First-principles data

compound; functional; remark; log10 of the forward rate constant in s⁻¹ (200 °C); log10 of the forward rate constant in s⁻¹ (300 °C); log10 of the forward rate constant in s⁻¹ (400 °C); log10 of the backward rate constant in s⁻¹ (300 °C, per site at unit coverages)
dissociation of adsorbed CH₂CHCHC into adsorbed CHCHCHC and H on Rh(211); harmonic transition-state theory on rev-vdW-DF2; this method missed its lab check on barriers; 8.2; 9.0; 9.6; 7.7
dissociation of adsorbed SiH₂I into adsorbed SiH₂ and I on Mo(321); harmonic transition-state theory on optB88-vdW//rev-vdW-DF2; "the same calculation in rev-vdW-DF2 missed its lab check on barriers; the saddle is mainly another motion than the bond's breaking"; 11.2; 11.4; 11.6; -6.1